compound	space group	functional	mean distance from La to its 14 nearest neighbours [Å]	mean distance from Y to its 14 nearest neighbours [Å]
monoclinic Ga4Ni4YLaMg2	C2/m, no. 12	DFT (r2SCAN)	3.310	3.280